DFT results

formula  space group  theory  remark  result
Mg<sub>8</sub>Hg<sub>3</sub>SnSe<sub>12</sub>  P1, triclinic  HSEsol  -  total magnetic moment per atom 0.00 μB/atom
L12 Ni3Sn  Pm-3m  r2SCAN  -  ρ 9.76 g/cm³; energy relative to competing phases 8 meV/atom; E<sub>coh</sub> per atom 4.40 eV atom⁻¹; total density of states (TDOS) at E<sub>F</sub> 0.54 per eV per atom
CuTe<sub>8</sub>S<sub>7</sub>O<sub>32</sub>  P1, triclinic  r2SCAN  the magnetic order is undecided  total magnetic moment per atom 0.02 μB/atom
KZn2(BO3)Cl2  R32, no. 155  HSE06  -  total magnetic moment per atom 0.00 μB/atom